Computed values

formula, symmetry, functional, bulk modulus B0 [GPa]
Cr1 Pt1 V6, #38, DFT (r2SCAN), 179
Ga4 Ti2 Tm1, #139, DFT (r2SCAN), 105